compound  symmetry  case  measured  method  remark  result
MgSrBaAs2  Cmc2_1  -  -  r2SCAN+rVV10 and r2SCAN  -  frequency ω of the strongest infrared-active mode 149 cm-1; integrated intensity of the strongest infrared absorption band 251 km/mol; summed IR intensity ΣI_IR 1413 km/mol; highest polar longitudinal optical phonon frequency 294 cm-1
Ba3BiO  Pm-3m  -  -  PBEsol+SOC  -  plasma frequency ωp 3.4 eV; rms Fermi velocity √⟨v_F²⟩ 0.50 ×10⁶ m/s; spin-summed density of states at the Fermi energy 0.55 per eV per atom; electron–phonon mass-enhancement parameter λ 0.39; electron–phonon transport coupling constant λtr 0.40; median phonon energy weighted by α_tr²F(ω)/ω 8.7 meV
pertechnetyl fluoride (TcO3F)  P2_1/c  holes in the valence band  -  HSE06+SOC  The holes are so heavy that they may hop rather than move in bands, which the calculation assumes  Seebeck coefficient (1e+18 cm⁻³ doping, 300 K) 749 uV/K; Seebeck coefficient (1e+19 cm⁻³ doping, 300 K) 551 uV/K; Seebeck coefficient (1e+20 cm⁻³ doping, 300 K) 354 uV/K; Seebeck coefficient (1e+21 cm⁻³ doping, 300 K) 170 uV/K
bismuth tantalate (BiTaO4)  Pnna  -  -  DFT (r2SCAN)  -  orientation-averaged linear CTE (1000 K) 4.5 ×10⁻⁶ K⁻¹; orientation-averaged linear CTE (1300 K) 4.6 ×10⁻⁶ K⁻¹
SnAuSm  P6_3mc  -  -  r2SCAN+SOC  The undoped crystal's own electrons and holes change the coefficient by 10 μV/K or more up to 10²⁰ per cm³ at 300 K, up to 10²⁰ at 600 K and up to 10²⁰ at 900 K, and the second set's often at heavier doping and lower temperature too. Those values, of which some even have their sign reversed, hang on the overlap, and on giving electrons and holes the same relaxation time. r2SCAN can close a real gap. In the DFT code and without spin-orbit coupling, HSE06 gives these bands no gap  intrinsic Seebeck coefficient at 300 K with DOS scattering 122 uV/K; intrinsic Seebeck coefficient at 600 K with DOS scattering 74 uV/K; intrinsic Seebeck coefficient at 900 K with DOS scattering 50 uV/K
SnHgCu2Se2S2  Fmm2  -  -  DFT (r2SCAN)  -  calculated direct band gap 0.07 eV; calculated SOC-corrected band gap 0.00 eV
NiMnF6  R-3  at 300 K  -  r2SCAN+U  -  upper cut-off frequency enclosing 50% of the integrated spectral thermal conductivity κ(ω) 71 cm-1; upper cut-off frequency enclosing 90% of the integrated spectral thermal conductivity κ(ω) 156 cm-1
YAu2Si2  I4/mmm  -  -  DFT (r2SCAN)  -  ρ(300 K) 18.0 μΩ·cm
RhAsS4  C2/m  holes in the valence band  -  HSE06+SOC  -  Seebeck coefficient (1e+18 cm⁻³ doping, 900 K) 752 uV/K; Seebeck coefficient (1e+19 cm⁻³ doping, 900 K) 558 uV/K; Seebeck coefficient (1e+20 cm⁻³ doping, 900 K) 361 uV/K; Seebeck coefficient (1e+21 cm⁻³ doping, 900 K) 178 uV/K
TaSr2Na3O6  C2/m  -  -  DFT (r2SCAN)  -  upper limit of the phonon spectrum 673 cm-1; average phonon frequency 287 cm-1; equivalent Debye temperature for the first phonon frequency moment 550 K; max. phononic bandgap width 59 cm-1; E_ZPE 53.3 meV/atom; constant-volume specific heat (Cv, 298 K) 0.479 J g⁻¹ K⁻¹
AlGeTe  R-3m  -  -  r2SCAN+rVV10  without LO-TO splitting  maximum zone-center phonon frequency (no LO-TO splitting) 405 cm-1
orthorhombic Sb2Se3  Pnma  -  electronic permittivity = 14.5 (Sb2S3 type, single crystal, in the basal plane, 90 K, infrared reflectivity), refractive index = 4.05 (at 1550 nm, crystalline state, ellipsometry)  r2SCAN and r2SCAN+rVV10  -  ε∞ 15.0; ionic part of the relative permittivity 57.6; real part of the refractive index 3.88; birefringence 1.109; electronic zero-frequency reflectivity R(0) 0.348; αel 27.3 Å³ per formula unit